zincblende Si$_{0.5}$Ge$_{0.5}$, (v$_{\mathrm{Ge}}$ + B$_{\mathrm{Si}}$) complex, an ordered alloy, net spin 0 μB at charge -1 and 1 μB at charge -2 | HISS (remark: the same atoms are lower as another defect; the spin is unsure; the pair isn't bound at some charges; this method missed its lab check) | (−/2−) thermodynamic transition level above the valence band edge 1.12 eV | (−/2−) thermodynamic transition level below the conduction band edge 0.23 eV
oxygen vacancy in amorphous Ga–Zn–O (Ga:Zn = 1:2), 156-atom sample no. 1, Fermi level at the conduction band minimum, against ½O2 | HISS (remark: a learned potential made the glass; not checked against measurements) | E$_{f}$ at the most stable site (q = +2) 3.76 eV | E$_{f}$ at the most stable site (q = 0) 3.11 eV